Computed values

Task: estimate the PET-OMAD-S (machine-learned potential) result for NaAu3TiTe4 (P-43m).
Answer: G_Hill 5.57 GPa, VRH-averaged elastic modulus E 15.90 GPa, single-crystal elastic constant C11 48.62 GPa, single-crystal elastic constant C12 29.60 GPa, single-crystal elastic constant C44 3.84 GPa and VRH Poisson's ratio 0.426

Task: estimate the EAM (force field) result for FeCo4Pd2Pt3 (Pmm2).
Answer: G_Hill 64.19 GPa, VRH-averaged elastic modulus E 175.4 GPa, highest phonon frequency at q = 0 for the cell used in the calculation 252.4 cm^-1, excess enthalpy over a mechanical mixture of Pmmm FeCo4Pt5 and Pmmm FeCo4Pd5 6.463 meV atom⁻¹, VRH Poisson's ratio 0.366 and longitudinal sound velocity v_l (polycrystalline) 4.669 km/s

Q: What does PET-OMat-S (machine-learned potential) give for SrPd4Si4 (I4/m)?
A: The G_Hill is 23.23 GPa, the VRH-averaged elastic modulus E is 64.88 GPa, the single-crystal elastic constant C11 is 131.2 GPa, the single-crystal elastic constant C12 is 104.2 GPa, the single-crystal elastic constant C13 is 59.05 GPa and the single-crystal elastic constant C33 is 241.1 GPa.

Q: What does DFT (PBEsol) give for AlInS4Sr (P4/nbm, no. 125)?
A: The G_Hill is 19.86 GPa, the VRH-averaged elastic modulus E is 50.45 GPa, the single-crystal elastic constant C11 is 60.99 GPa, the single-crystal elastic constant C12 is 18.67 GPa, the single-crystal elastic constant C13 is 17.69 GPa and the single-crystal elastic constant C33 is 108.4 GPa.

Q: What does EAM (force field) give for Ti4Cu3 (P6/mmm)?
A: The G_Hill is 33.89 GPa, the VRH-averaged elastic modulus E is 91.98 GPa, the single-crystal elastic constant C11 is 200.5 GPa, the single-crystal elastic constant C12 is 88.61 GPa, the single-crystal elastic constant C13 is 46.81 GPa and the single-crystal elastic constant C33 is 203.5 GPa.

Task: estimate the PET-OMat-S (machine-learned potential) result for CoPt4Zn (P4/mmm, no. 123).
Answer: G_Hill 75.74 GPa, VRH-averaged elastic modulus E 201.8 GPa, single-crystal elastic constant C11 355.6 GPa, single-crystal elastic constant C12 101.4 GPa, single-crystal elastic constant C13 158.2 GPa and single-crystal elastic constant C33 264.3 GPa

Task: estimate the SevenNet-l3i5 (machine-learned potential) result for Mn4Rh3AuSb4 (P-43m).
Answer: G_Hill 22.24 GPa, VRH-averaged elastic modulus E 62.07 GPa, highest phonon frequency at q = 0 for the cell used in the calculation 211.0 cm^-1, excess enthalpy over a mechanical mixture of F-43m MnRhSb and F-43m MnAuSb -17.12 meV atom⁻¹, VRH Poisson's ratio 0.395 and longitudinal sound velocity v_l (polycrystalline) 3.878 km/s

Task: estimate the r²SCAN+D3(BJ) result for AlSnTe (C2/m, no. 12).
Answer: G_Hill 16.23 GPa, VRH-averaged elastic modulus E 40.60 GPa and VRH Poisson's ratio 0.251

Q: What does PET-MAD-S 1.6 (machine-learned potential) give for Cu4MgSc (F-43m, no. 216)?
A: The G_Hill is 44.04 GPa, the VRH-averaged elastic modulus E is 113.9 GPa, the single-crystal elastic constant C11 is 134.5 GPa, the single-crystal elastic constant C12 is 70.75 GPa, the single-crystal elastic constant C44 is 54.70 GPa and the VRH Poisson's ratio is 0.294.

Task: estimate the SevenNet-l3i5 (machine-learned potential) result for elpasolite CuF6K2Na (remark: not the ground state).
Answer: G_Hill 23.31 GPa, VRH-averaged elastic modulus E 59.77 GPa, single-crystal elastic constant C11 87.59 GPa, single-crystal elastic constant C12 24.81 GPa, single-crystal elastic constant C44 19.07 GPa and VRH Poisson's ratio 0.282

Task: estimate the PET-MAD-S 1.6 (machine-learned potential) result for Sr7Ca3 (P-1).
Answer: G_Hill 10.98 GPa, VRH-averaged elastic modulus E 25.31 GPa, VRH Poisson's ratio 0.153, longitudinal sound velocity v_l (polycrystalline) 3.397 km/s, transverse elastic wave velocity in the polycrystal 2.175 km/s and θ_D from the mean sound velocity 190.0 K

Task: estimate the MACE-MPA-0 (machine-learned potential) result for Au4In2SbSn (I4/mmm, no. 139).
Answer: G_Hill 10.13 GPa, VRH-averaged elastic modulus E 28.75 GPa, single-crystal elastic constant C11 107.6 GPa, single-crystal elastic constant C12 34.91 GPa, single-crystal elastic constant C13 34.04 GPa and single-crystal elastic constant C33 110.7 GPa